gas-phase protolysis Ni(EtCp)2 + HI → Ni(EtCp)I + EtCpH, EtCpH: 1-ethylcyclopentadiene by ωB97X-D3(BJ) -> triplet-path activation entropy from the free reactants (298 K, 1 bar) -152.7 J/(mol K), zero-point component of ΔH‡ for the S = 1 pathway vs. separated reactants 0.5 kJ/mol